With strained cells' stresses (r2SCAN), we obtain for rhombohedral ZnInAsS [R3m, no. 160] a P-wave modulus M as provided to AMSET of 101 GPa.
With strained cells' stresses (r2SCAN+rVV10), we obtain for tetragonal Ga$_4$GeSb$_2$Te [I$\bar{4}$2m, no. 121] a P-wave modulus M as provided to AMSET of 101 GPa.
Calculations on cubic ordered GaSb$_{0.75}$As$_{0.25}$ [P$\bar{4}$3m, no. 215] (temperature: 900, bands: hse06, carriers: electrons, doping: 19) with strained cells' stresses (r2SCAN+rVV10) yield a P-wave modulus M as provided to AMSET of 109 GPa.
Calculations on Al2BiSb [I-42d] with strained cells' stresses (r2SCAN+rVV10) yield a P-wave modulus M as provided to AMSET of 91 GPa.
With strained cells' stresses (r2SCAN), we obtain for tetragonal MgP$_2$ [I4$_1$22, no. 98] a P-wave modulus M as provided to AMSET of 82 GPa.
Calculations on orthorhombic Nb$_2$Pd$_3$Se$_8$ [Pbam, no. 55] with strained cells' stresses (r2SCAN) yield a P-wave modulus M as provided to AMSET of 48 GPa.
Calculations on monoclinic Cs$_2$SiSe$_3$ [C2/m, no. 12] with strained cells' stresses (r2SCAN+rVV10) yield a P-wave modulus M as provided to AMSET of 26 GPa.
With strained cells' stresses (r2SCAN), we obtain for aragonite-type SrCO$_3$ a P-wave modulus M as provided to AMSET of 109 GPa.
With strained cells' stresses (r2SCAN+rVV10), we obtain for monoclinic Zn$_3$Te$_2$Se [Cc, no. 9] a P-wave modulus M as provided to AMSET of 92 GPa.
With strained cells' stresses (r2SCAN), we obtain for tetragonal CuGa$_2$AsS$_2$ [I$\bar{4}$m2, no. 119] a P-wave modulus M as provided to AMSET of 134 GPa.
With r2SCAN meta-GGA, we obtain for Lu2UO6 [P321] (temperature: 900, carriers: electrons, doping: 19) a P-wave modulus M as provided to AMSET of 206 GPa.
Calculations on Mg14CdZnO16 [P4/mmm] with strained cells' stresses (r2SCAN) yield a P-wave modulus M as provided to AMSET of 325 GPa.